Calculated properties

* 4H-SiC in P63mc, Ni on Si's site, 4H polytype, charge 0, spin 1, on the hexagonal site of Si, about Cs symmetry, nucleus: C with 4 Si at 1.88 to 1.89 Å, 4.74 Å from the atom with the most spin, mean of 2 alike: DD-PBE0 on HSE06 geometries carbon-13 contact hyperfine coupling 4.98 MHz, dipolar part of the ¹³C hyperfine interaction, (A∥ − A_iso)/2 1.21 MHz, integrated spin magnetization in the atom's Voronoi volume 0.020 electrons
* cubic diamond (carbon), C self-interstitial (C(i)), charge +1, spin 1/2, about D2 symmetry, nucleus: C with 4 C at 1.49 to 1.55 Å, 2.23 Å from the atom with the most spin, mean of 4 alike: r2SCAN on HSE06 geometries (remark: in a test radical the isotropic part was over 25% off the all-electron value) carbon-13 contact hyperfine coupling 29.1 MHz, dipolar part of the ¹³C hyperfine interaction, (A∥ − A_iso)/2 4.16 MHz